DFT (r2SCAN) predicts that a Ga atom (bonded to 4 O; 3.58 Å from the defect) at an O vacancy holding one H (charge -1; as H on metal; the missing O was bonded to 2 In and 1 Ga; nearest metals Ga at 1.6 Å, In at 2.1 Å, In at 2.7 Å, Ga at 3.5 Å and Ga at 3.6 Å) in melt-quenched amorphous InGaZnO4 (quench rate 270 K/ps) (remark: such values missed their lab check; a learned potential made the glass; it may ionize in a larger cell; metals trap two of the electrons, and in HSE06 such forms are almost never as stable as charge +1) has a NQCC C_Q for Ga-71 of -9.1 MHz and a quadrupole asymmetry parameter η of 0.50.

LAK on r2SCAN geometries gives a Ga atom (bonded to 4 O; 3.04 Å from the defect) at an O vacancy (charge 0; the missing O was bonded to 2 In and 1 Ga; nearest metals In at 1.8 Å, In at 2.3 Å, Ga at 3.0 Å, Ga at 3.1 Å and Ga at 3.3 Å) in indium gallium oxide (amorphous, 1 In per 1 Ga) (remark: such values missed their lab check; a learned potential made the glass; the sign means little, as η is near 1) a NQCC C_Q for Ga-71 of -12.6 MHz.